Within DFT (PBE), the (11-20) surface of Ca2N in R-3m (5.3 Å film) is found to have a vacuum work function of 1.30 eV. In experiments on Ca2N (R-3m), the work function is 2.6 eV (plane perpendicular to the anionic electron layer).
Within WC, a nanosheet of Ta2Sn2Se7S (remark: doubtful) is found to have a vacuum work function of 5.20 eV.
Within DFT (PBE), HfZrAs4 (100) in Pmn21 (5.5 Å slab) is found to have a vacuum work function of 4.49 eV.
W3Mo (010) in Cmmm (6.7 Å slab) was studied in DFT (PBE), where its vacuum work function equals 4.77 eV.
Ti2CN (110) in P4/mmm (8.6 Å slab) was studied in optB88-vdW, where its vacuum work function equals 3.86 eV.
Within r2SCAN+rVV10, a nanosheet of 1T-chromium ditelluride (1 ML) is found to have a vacuum work function of 5.57 eV.
Within DFT (r2SCAN), rock salt hafnium mononitride (001) (4.5 Å slab) is found to have a vacuum work function of 2.71 eV. In experiments on HfN (Fm-3m), the work function is 3.7 eV.
TiPdSi2 (010) in P21/m (7.0 Å slab) was studied in PW91, where its vacuum work function equals 4.36 eV.